{"formula": "OsPb2CaO6", "sg": "P2_1/c", "xc": "r²SCAN", "current spin polarization along the optimal direction [%]": 0.0, "maximal altermagnetic spin-splitting energy [eV]": 0.00, "mean altermagnetic spin-splitting energy ⟨ΔE⟩ [eV]": 0.000, "stabilization energy of the best altermagnetic state over the best non-altermagnetic state [meV per magnetic atom]": -63.2}
{"formula": "brownmillerite GaMnSr2O5", "xc": "a study of an altermagnet's splitting in HSE06 (with r2SCAN+U's k-mesh correction)", "average altermagnetic spin splitting (HSE06) [eV]": 0.015}
{"formula": "orthorhombic CoMnSi", "sg": "Pnma", "xc": "r²SCAN", "crystal density [g cm⁻³]": 6.55, "energy above the convex hull of competing phases [meV atom⁻¹]": -11, "E_coh [eV per atom]": 4.67, "total density of states (TDOS) at E_F [per eV per atom]": 0.22}
{"formula": "Rh2MoO6", "sg": "P2", "xc": "r²SCAN", "ΔE_f [eV per atom]": -1.41}